First-principles data

Crystal  Symmetry  Functional  Result
Bi6Sr4O19  I23, #197  r2SCAN  average Sr Bader charge 1.68 e; average Bi Bader charge 2.60 e; average O Bader charge -1.17 e
ZnAu8Ag2  C2/m, #12  r2SCAN  average Ag Bader charge 0.26 e; average Au Bader charge -0.16 e; average Zn Bader charge 0.73 e
Ag(C8H6ON4S)(PF6)  Cm, #8  r2SCAN+rVV10  average Ag Bader charge 0.71 e; average C Bader charge 0.56 e; average P Bader charge 3.99 e; average O Bader charge -1.31 e; average N Bader charge -1.27 e; average H Bader charge 0.14 e
Sn2AuPd6  C2/m, #12  r2SCAN  average Pd Bader charge -0.23 e; average Au Bader charge -0.26 e; average Sn Bader charge 0.83 e
melilite-type CoSr2Ge2O7  -  r2SCAN+U  average Sr Bader charge 1.67 e; average Co Bader charge 1.36 e; average Ge Bader charge 2.39 e; average O Bader charge -1.35 e
Al8SbAs7  F-43m, #216  r2SCAN  average Al Bader charge 2.05 e; average Sb Bader charge -1.94 e; average As Bader charge -2.06 e
C9H16O4  P-1  r2SCAN+rVV10  average C Bader charge 0.30 e; average H Bader charge 0.14 e; average O Bader charge -1.25 e
CaY2Se4  Imma  r2SCAN+rVV10  average Ca Bader charge 1.50 e; average Y Bader charge 1.96 e; average Se Bader charge -1.36 e
Mn6O11F  Cm, #8  r2SCAN+U  average Mn Bader charge 2.04 e; average O Bader charge -1.05 e; average F Bader charge -0.72 e
La2BC  C2/m, #12  r2SCAN+rVV10  average La Bader charge 1.13 e; average B Bader charge 0.00 e; average C Bader charge -2.25 e
WBa3N4  Pnma, #62  r2SCAN  average Ba Bader charge 1.41 e; average W Bader charge 2.27 e; average N Bader charge -1.63 e
C11H15NO3  P-1, #2  r2SCAN+rVV10  average C Bader charge 0.31 e; average H Bader charge 0.10 e; average O Bader charge -1.20 e; average N Bader charge -1.36 e
Ac2B4O9  P-1, #2  r2SCAN  average Ac Bader charge 2.37 e; average B Bader charge 2.43 e; average O Bader charge -1.61 e
ZnGe2F6  C2/c, #15  r2SCAN+rVV10  average Zn Bader charge 1.52 e; average Ge Bader charge 1.52 e; average F Bader charge -0.76 e
SmPd2Si  Pnma  r2SCAN  average Sm Bader charge 1.61 e; average Pd Bader charge -0.81 e; average Si Bader charge 0.02 e
C17H20ClN  P21, #4  r2SCAN+rVV10  average C Bader charge 0.04 e; average H Bader charge 0.04 e; average N Bader charge -1.07 e; average Cl Bader charge -0.34 e